formula & symmetry & case & theory & result \\
\hline
Ti3Ga3Al2 & Pmmm & - & r²SCAN & ΔHf -0.47 eV per atom \\
Ta2MoIr & Fm-3m & (110) surface & r²SCAN & E_surf 2.61 J/m2 \\
LiMn(CO3)2 & P-1 & - & r²SCAN+rVV10 & average volume per atom 9.1 Å^3/atom \\
Ag2HgGeS4 & Pc & - & r²SCAN+rVV10 & shear modulus G 14 GPa; Young's modulus 38 GPa \\
barium metavanadate (BaV2O6) & C222 & - & r²SCAN & r2SCAN high-frequency relative permittivity 3.65 \\
K2PuO4 & I4/mmm & - & r²SCAN & average volume per atom 17.3 Å^3/atom \\
In2SnO5(100) slab & Cmcm & - & r²SCAN & E_surf 0.92 J/m2 \\
Y2GaSbO7 & Imma & - & HSE06 & computed minimum vertical gap between the valence and conduction bands 4.35 eV \\
ZrIn & P4/mmm & - & r²SCAN & volumetric mass density 7.80 g/cc; cohesive energy Ec 4.48 eV per atom; N(EF) 0.577 per eV per atom \\
Ti4MoC5 & P63/mmc & - & r²SCAN & computed band-gap energy 0.00 eV \\
Ba3Au4Sb4 & Immm & - & r²SCAN+rVV10 & magnetic moment 0.00 μB per atom \\
Ca2Pt7GaP3 & I-4m2 & - & r²SCAN & volumetric mass density 12.27 g/cc; energy above the convex hull of competing phases -2 meV atom⁻¹; cohesive energy Ec 5.31 eV per atom; N(EF) 0.31 per eV per atom \\